GaN in the flat-layer P6_3/mmc-type hexagonal structure (planarity imposed), 33.3% of cation sites occupied by Sc, epitaxially strained to the (0001) plane of the wurtzite phase at +1% biaxial strain, single Ga32Sc16N48 SQS
functional: HSE06 on r2SCAN+rVV10 geometries
remark: not checked against measurements
highest occupied eigenvalue with the wurtzite film's set to zero (anion alignment): 0.77 eV
anion-aligned CBM shift from the wurtzite film: 0.33 eV